harmonic transition-state theory on r2SCAN+rVV10//rev-vdW-DF2 predicts that splitting of chemisorbed Ru(OH) into a ruthenium adatom and adsorbed OH on Ru(10-15) (remark: the same calculation in rev-vdW-DF2 missed its lab check on barriers) has a log10(kf/s⁻¹) at 200 °C of 6.6, a log10(kf/s⁻¹) at 300 °C of 7.8, a log10(kf/s⁻¹) at 400 °C of 8.6 and a lg(k_rev/s⁻¹) at 300 °C, site-normalised, unit coverages of 7.1.
harmonic transition-state theory on optB88-vdW//rev-vdW-DF2 predicts that the dissociation of adsorbed HCOOH into adsorbed HCOO and H on F-precovered Ir(111) (11.6 F atoms per nm²) (1.03 nm² cell) (remark: the same calculation in rev-vdW-DF2 missed its lab check on clean surfaces' barriers; the barrier may be too high, as the path starts above the reactants' lowest state) has a log10(kf/s⁻¹) at 200 °C of 3.1, a log10(kf/s⁻¹) at 300 °C of 4.8, a log10(kf/s⁻¹) at 400 °C of 6.0 and a lg(k_rev/s⁻¹) at 300 °C, site-normalised, unit coverages of 4.2.
harmonic transition-state theory on r2SCAN+rVV10//rev-vdW-DF2 gives MoO((CH3)3CN)* → MoO* + (CH3)3CN* on the Mo(110) surface (remark: the same calculation in rev-vdW-DF2 missed its lab check on barriers; a ligand is bound by another atom than usual; no saddle, and the path may rise further) a log10(kf/s⁻¹) at 200 °C of 8.4, a log10(kf/s⁻¹) at 300 °C of 9.2 and a log10(kf/s⁻¹) at 400 °C of 9.7.
harmonic transition-state theory on optB88-vdW//rev-vdW-DF2 gives Al–CH3 bond cleavage in adsorbed Al(CH3) to give adsorbed fragments on Rh(111) (remark: the same calculation in rev-vdW-DF2 missed its lab check on barriers) a log10(kf/s⁻¹) at 200 °C of 1.1, a log10(kf/s⁻¹) at 300 °C of 3.0, a log10(kf/s⁻¹) at 400 °C of 4.3 and a lg(k_rev/s⁻¹) at 300 °C, site-normalised, unit coverages of 9.9.